DFT results

Within r²SCAN, Ti4MnCo (P4/mmm, tetragonal) (remark: metallic, and in good metals electrons carry most of the heat) is found to have a bulk-to-shear modulus ratio of 1.78, a P-wave velocity VP of 5.93 km s⁻¹, a shear-wave speed cs of 3.36 km s⁻¹, an average sound speed v_avg of 3.74 km s⁻¹, a θ_Debye of 448 K and a κL,min of 1.1 W/(m K).

KNaEuNbO5 (P4/nmm, tetragonal) was studied in HSE06, where its calculated smallest valence-to-conduction band separation at the same k-point equals 3.60 eV.

Cs2TiSnO4 (Pmmn, orthorhombic) was studied in r²SCAN, where its size of the Ti NMR quadrupolar coupling CQ equals 23.6 MHz, its highest Ti NQR frequency equals 5.02 MHz, its principal component of the electric field gradient at the tin site equals -26.5 ×10²¹ V/m² and its electric field gradient asymmetry η at the tin nucleus equals 0.78.

C14H12O8S4 (P-1) was studied in r2SCAN+rVV10, where its bulk-to-shear modulus ratio equals 1.89, its P-wave velocity VP equals 3.62 km s⁻¹, its shear-wave speed cs equals 2.02 km s⁻¹, its average sound speed v_avg equals 2.25 km s⁻¹, its θ_Debye equals 302 K and its κL,min equals 0.87 W/(m K).

Au4Be3 (I4/mmm, tetragonal) was studied in r²SCAN, where its imaginary part of the dielectric constant due to interband transitions at 3 eV equals 7.6 and its imaginary part of the dielectric constant due to interband transitions at 5 eV equals 6.7.

Within r2SCAN+rVV10 shifted to the HSE06 gap, OsIBr3 (Cc) is found to have a principal refractive index at 589 nm (axis inclined 31° to c) of 1.21, a n(589 nm) at 45° from the a axis of 2.17 and a n(589 nm) at 45° from the b axis of 2.71.

CeBN2 (P-1) was studied in r²SCAN, where its E_above_hull equals 8 meV/atom, its E_coh per atom equals 6.47 eV/atom and its D_calc equals 6.06 g/cc.

Within r²SCAN, La5Rh2Pt2 (Cmce, orthorhombic) is found to have an atomic volume of 25.9 Å^3/atom.

Within r2SCAN+rVV10, KTlSn2Cl6 (C2/c, monoclinic) is found to have an E_above_hull of 33 meV/atom, an E_coh per atom of 3.23 eV/atom, a D_calc of 3.96 g/cc and an E_form (SOC) of -1.398 eV/atom.

Within HSE06, Sr5Ta5O17 (Pnnm, orthorhombic) is found to have a calculated band gap of 0.00 eV.

Li6Yb(BO3)3 (P2_1/c, monoclinic) was studied in r²SCAN, where its width of the fully spin-polarized energy window below the VBM equals 0.14 eV and its spin splitting between the conduction band edges equals 4.27 eV.

Am2TiVO6 (C2/m, monoclinic) was studied in r2SCAN+U, where its net spin moment equals 0.00 μ_B/atom.